Simulation summary

compound, case, theory, ionization energy without geometry relaxation [eV], adiabatic ionization energy (AIE) [eV], electron affinity (adiabatic) [eV]
gaseous SiHCl3, name: trichlorosilane (TCS), CCSD(T)//ωB97X-D3(BJ), 11.99, 11.44, 0.37